DFT results

Calculations on SiH(NMe2)3 adsorbed on α-cristobalite SiO2(101) with 4.9 Si-CH3 per nm² (molecular adsorbate, areal density 0.61 nm⁻²) with RPBE-D3//r²SCAN+rVV10 (remark: not checked against measurements) yield an adsorption energy (negative if bound) of -0.63 eV. Calculations on TaCp(CO)4 adsorbed on Si-terminated TaSi2(10-12) with r²SCAN+rVV10//rev-vdW-DF2 (remark: the same calculation in rev-vdW-DF2 missed its lab check; the surface itself rearranges) yield an adsorption energy E_ads (negative = bound) of -1.39 eV and a reaction energy to form it from solid tantalum and gaseous CH4, H2O and H2 of 13.43 eV.